PBE gives the (111) face-centered cubic Co surface (film 6.1 angstroms in thickness) an E_vac − E_F of 5.04 eV. In experiments on Co (fcc, Fm-3m), the work function is 5 eV.
r²SCAN gives the (001) epsilon-FeSi-type NiSi surface (film 4.5 angstroms in thickness) an E_vac − E_F of 4.80 eV. When NiSi (Pnma) is measured, the work function is 4.84 eV (approximate value).
PBEsol predicts that the (100) surface of tetragonal BaNi2As2 (space group I4/mmm) (8.3 Å film) has an E_vac − E_F of 3.76 eV.
PBE gives the (110) surface of NbRu2Al (space group P4/mmm) (8.7 Å film) an E_vac − E_F of 4.55 eV.
PBE gives the (11-20) face of tantalum molybdenum nitride TaMoN₂ (space group P3m1) (film 4.6 angstroms in thickness) an E_vac − E_F of 3.25 eV.
LDA gives the (100) AsBaCu₂P surface (space group I4mm) (film 4.1 angstroms in thickness) an E_vac − E_F of 4.76 eV.
PBE predicts that the (100) face of strontium copper antimonide SrCu₂Sb₂ (space group P4/nmm) (film 6.9 angstroms in thickness) has an E_vac − E_F of 4.08 eV.
LDA gives the (010) CoGeNiSi surface (space group Pmc2₁) (film 5.8 angstroms in thickness) an E_vac − E_F of 4.62 eV.
r²SCAN gives an atomically thin sheet of tantalum tungsten selenide TaWSe₄ (space group Pmmn) (layer count 2) an E_vac − E_F of 5.48 eV.
r²SCAN predicts that the (010) intermetallic Ti₂CoCu surface (space group P2₁/m) (film 9.0 angstroms in thickness) has an E_vac − E_F of 3.72 eV.
r²SCAN gives the (110) surface of Nb2Cr2CN (space group P4mm) (4.3 Å film) (remark: doubtful) an E_vac − E_F of 3.95 eV.
PBEsol gives the (110) α-BW surface (space group I4₁/amd) (film 5.5 angstroms in thickness) an E_vac − E_F of 4.84 eV.
PBEsol gives an atomically thin sheet of S₃SeTa₂ an E_vac − E_F of 5.80 eV.
PBEsol predicts that the (111) α′-Ag₃In surface (space group Pm-3m) (film 4.8 angstroms in thickness) (remark: doubtful) has an E_vac − E_F of 4.46 eV.
LDA gives the (11-20) intermetallic CoFe surface (space group R-3m) (film 5.1 angstroms in thickness) an E_vac − E_F of 3.76 eV.
PBEsol predicts that the (10-10) face of lithium-intercalated graphite (C₆Li) (film 7.5 angstroms in thickness) has an E_vac − E_F of 5.54 eV.
rVV10 gives the (001) anti-rutile NTi₂ surface (film 6.0 angstroms in thickness) an E_vac − E_F of 3.52 eV.
PBE predicts that a (010) film of NbMo (about 9 Å thick ({110} on the underlying cubic axes)) has an E_vac − E_F of 4.46 eV.
PBE gives the (110) intermetallic RuRhAl₂ surface (space group P4/mmm) (film 8.4 angstroms in thickness) an E_vac − E_F of 4.79 eV.
PBEsol predicts that Sb on the Se site (site 2 of 3) in a sheet of SSe₅W₃ (1 of 20 replaced) (remark: doubtful) has an E_vac − E_F of 5.05 eV.
LDA predicts that the (11-20) face of hafnium molybdenum nitride HfMoN₂ (space group P-6m2) (film 5.5 angstroms in thickness) has an E_vac − E_F of 3.92 eV.
PBE+D3(BJ) gives an atomically thin sheet of 1T-PtSSe (layer count 3) (remark: doubtful) an E_vac − E_F of 5.61 eV.
LDA predicts that the (001) B20 RuSi surface (film 9.3 angstroms in thickness) has an E_vac − E_F of 4.89 eV.
rev-vdW-DF2 gives a neutral Hf-site vacancy in a sheet of hafnium titanium telluride HfTiTe₄ (36-atom supercell) an E_vac − E_F of 5.18 eV.